DFT results

| Crystal | Space group | Functional | Remark | Formation energy referenced to the P4/mmm phases of Pb4SiGe and Pb4SnGe [meV per atom] |
|---|---|---|---|---|
| Pb8SnSiGe2 | I4/mmm | PBEsol | doubtful: it includes the strain energy of another functional's geometry | 0.542 |